a-InGaZnO$_4$ at a low density of 4.75 g/cm³, O atom (bonded to 2 In and 1 Zn at 1.94 to 2.08 Å), melt-quench model no. 8, without defects by LAK on r2SCAN geometries (remark: such values missed their lab check; a learned potential made the glass) → quadrupole coupling C_Q of ¹⁷O 4.57 MHz